Computed values

α-cristobalite SiO2(101) with 4.9 single silanols per nm², etch step (*O)2SiF2 + HF(g) + H2O(g) → (*O)SiF3 + *OH + H2O(g) (HF breaking the Si-O back bond, with H2O as the proton's relay; once the site has reacted with 1 HF), 1.63 nm² cell by transition-state theory on r2SCAN+rVV10 (remark: this method missed its lab check on barriers; the products lie above the transition state; the saddle may be that of another motion) -> lg(k/s⁻¹) at 25 °C, reactant already adsorbed -1.3, lg(k/s⁻¹) at 250 °C, reactant already adsorbed 4.7, lg(k/s⁻¹) at 600 °C, reactant already adsorbed 8.0
dimer-reconstructed Si(100)-(2×1) surface with each dimer atom capped by one H, etch step (*Si)2(*SiH)SiH + HF(g) + H2O(g) → (*Si)(*SiH)SiHF + *SiH + H2O(g) (HF breaking the Si-Si back bond, with H2O as the proton's relay), 1.18 nm² supercell by transition-state theory on rev-vdW-DF2//r2SCAN+rVV10 (remark: r2SCAN+rVV10 missed its lab check on barriers) -> lg(k/s⁻¹) at 25 °C, reactant already adsorbed -12.2, lg(k/s⁻¹) at 250 °C, reactant already adsorbed -2.3, lg(k/s⁻¹) at 600 °C, reactant already adsorbed 2.9
otherwise H-covered Si(110), reaction BH3(g) → BH2* + H* (dissociative adsorption) at two bonded surface atoms (bare Ge and bare Ge), 1.25 nm² cell by transition-state theory on RPBE//r2SCAN+rVV10 (remark: r2SCAN+rVV10 missed its lab check on barriers) -> common logarithm of the rate constant in s⁻¹ for the adsorbed reactant to cross the barrier at 400 °C 12.1